Simulation summary

| formula | space group | case | functional | result | experiment |
|---|---|---|---|---|---|
| NaTi6Cl16 | P-3m1 | double counting: following, kelvin: 600 | PBEsol+DMFT at 600 K, paramagnetic | paramagnet's gap by DMFT 0.0 eV; mass enhancement by DMFT 3.0; electronic heat capacity coefficient γ by DMFT, per formula unit 193.1 mJ/(mol K²); paramagnet's largest lasting local moment along one axis by DMFT 1.0 μB; largest instantaneous local moment along one axis by DMFT 1.66 μB | - |
| ordered FeSe1.5S0.5 | Pm | - | r²SCAN+rVV10 | volume 15.6 Å³/atom | - |
| CdS2O6 | R-3 | - | r²SCANh | net moment 0.00 μB/atom | - |
| europium diselenide (EuSe2) | I4/mcm | - | DFT (PBE) | density 6.56 g/cm³; energy above competing phases 46 meV/atom; cohesive energy 3.76 eV/atom; states at Fermi level 0.39 per eV per atom | - |
| chalcopyrite-type zinc silicon phosphide | - | - | HSE06 hybrid DFT | calculated least direct gap 1.97 eV | smallest direct gap 2.96 eV (300 K, electroreflectance) |
| LuPa2Sc2Pt5 | Cmcm | - | PBEsol, Reuss's bound at 300 K | Reuss bulk modulus at 300 K by PBEsol 124.9 GPa | - |
| calcium ruthenium phosphide CaRu6P6 | Fmmm | - | the learned potential PET-MAD, at its own relaxed structure and not DFT's | volume in a learned potential, at its own relaxed structure 17.42 Å³ per atom; formation energy in a learned potential, at its own relaxed structures -0.675 eV per atom; energy above rivals in a learned potential, at its own relaxed structures 103 meV per atom | - |
| palladium antimonide Pd2Sb | P2_1/m | nonmagnetic calculation | r2SCAN meta-GGA | energy of formation -0.43 eV/atom | - |
| Br1 I4 Ta1 | C2/m | - | optB86b-vdW | net moment 0.00 μB/atom | - |
| B2 Hg2 O5 | P-1 | - | r2SCAN meta-GGA | volume 13.6 Å³/atom | - |
| CsK2YCl6 | Fm-3m | - | HSE06 hybrid DFT | calculated least direct gap 5.59 eV | - |
| Lu-Au-Bi compound LuAuBi | P6_3/mmc | - | r2SCAN meta-GGA | density 12.61 g/cm³; energy above competing phases 122 meV/atom; cohesive energy 3.99 eV/atom; states at Fermi level 0.08 per eV per atom | - |
| hexagonal FeScO3 | - | - | r2SCAN meta-GGA | density 4.48 g/cm³; energy above competing phases 21 meV/atom; cohesive energy 6.19 eV/atom | - |
| zinc-blende GaAs | F-43m | - | r2SCAN meta-GGA | density 5.28 g/cm³; cohesive energy 3.31 eV/atom | density 5.32 g/cm³ (zincblende, 300 K), cohesive energy 146 kcal/mol, or 3.17 eV per atom (ZnS type, atomization enthalpy at 298 K, thermochemical cycle) |
| rubidium gold chloride Rb3Au2Cl | Cmcm | - | r²SCAN+rVV10 | density 5.53 g/cm³; energy above competing phases 46 meV/atom; cohesive energy 2.79 eV/atom | - |
| As2 Fe1 O7 | C2 | - | r²SCAN+U | energy of formation -1.27 eV/atom | - |